LAK gives the (11-20) AlBN$_2$ surface (space group R3m) (7.1 Å film) a conduction band minimum below the vacuum level of 2.3 eV.
r2SCAN+rVV10 gives a 2D slab of HMnCl$_3$ (space group P-1) (2 layers) (remark: not the ground state) a conduction band minimum below the vacuum level of 3.6 eV.
PBEsol predicts that the (100) surface of Cs2SnBrI3 (space group Immm) (11.5 Å film) has a conduction band minimum below the vacuum level of 3.3 eV.
r²SCAN gives the (010) surface of NaO2Br (space group P21/c) (5.7 Å film) a conduction band minimum below the vacuum level of 2.4 eV.
r²SCAN predicts that I incorporated on the At sublattice (2-fold site) in a sheet of LaAt$_3$ (1 in 24) has a conduction band minimum below the vacuum level of 3.6 eV.
r2SCAN+D3(BJ) gives a 2D slab of LiO$_2$Cl (space group P4$_2$/ncm) (1 layer) a conduction band minimum below the vacuum level of 1.5 eV.
optPBE-vdW predicts that the (100) BaYb$_2$NiO$_5$ surface (space group Immm) (7.4 Å film) (remark: doubtful: the cells may be in different spin or electronic states, so their differences needn't come from the stated change; 4f levels left out) has a conduction band minimum below the vacuum level of 2.7 eV.
r²SCAN predicts that the (11-20) surface of Na2AgAuTe2 (space group P-6m2) (7.0 Å film) has a conduction band minimum below the vacuum level of 3.4 eV.